Simulation summary

zinc-blende InP (F-43m), vacancy of In, charge -1, spin 1, about C2v symmetry, nucleus: In with 4 P at 2.55 to 2.57 Å, 2.56 Å from the atom with the most spin, mean of 6 alike by DD-PBE0 on HSE06 geometries (remark: a lower, rearranged state exists; the ground state is unsure) => Voronoi spin population of the atom 0.006 electrons
monoclinic ZrO2 (P21/c), vacancy of O, charge +1, spin 1/2, on the O site with 3 Zr at a mean 2.09 Å, about C1 symmetry, nucleus: Zr with 6 O at 2.04 to 2.26 Å, 3.47 Å from the atom with the most spin by PBEsol on HSE06 geometries => Voronoi spin population of the atom 0.198 electrons
m-HfO2, (F_O + F_O) complex, charge -1, spin 1/2, on the O site with 3 Hf at a mean 2.08 Å and the O site with 3 Hf at a mean 2.08 Å, about C1 symmetry, nucleus: Hf with 7 O at 2.07 to 2.24 Å, 3.34 Å from the atom with the most spin by PBEsol on HSE06 geometries => Voronoi spin population of the atom 0.061 electrons
diamond cubic Si (Fd-3m), (N_Si + Sn_Si) complex, charge 0, spin 1/2, about C3v symmetry, nucleus: Sn with 3 Si at 2.54 Å and 1 N at 2.84 Å, part of the defect and with the most spin by DD-PBE0 on HSE06 geometries => Voronoi spin population of the atom 0.312 electrons
zinc blende Si0.5Ge0.5, (P_Si + H_i) complex, an ordered alloy, charge +1, spin 1/2, about C3v symmetry, nucleus: Ge with 4 Si at 2.39 to 2.40 Å, 8.27 Å from the atom with the most spin, mean of 3 alike by PBEsol on HSE06 geometries (remark: this charge is never the stable one) => Voronoi spin population of the atom 0.007 electrons
beta-Si3N4 (P63/m), interstitial Au, charge -2, spin 1/2, about Cs symmetry, nucleus: Si with 5 N at 1.73 to 2.05 Å, 3.58 Å from the atom with the most spin by PBEsol on HSE06 geometries (remark: this charge is never the stable one) => Voronoi spin population of the atom 0.015 electrons
ordered Hf0.5Zr0.5O2 (Pc), C_O, polar orthorhombic phase, Hf and Zr in alternate (001) planes, charge +3, spin 1/2, on the O site with 2 Hf and 2 Zr at a mean 2.19 Å, about C1 symmetry, nucleus: Hf with 7 O at 2.04 to 2.27 Å, 4.8 Å from the atom with the most spin by r2SCAN on HSE06 geometries => Voronoi spin population of the atom 0.004 electrons
α-quartz SiO2 (P3221), C on O's site next to Mg on Si's site, charge -1, spin 1/2, about C1 symmetry, nucleus: C with 1 O at 1.40 Å, 1 Si at 1.79 Å and 1 Mg at 2.06 Å, part of the defect and with the most spin by r2SCAN on HSE06 geometries => Voronoi spin population of the atom 0.754 electrons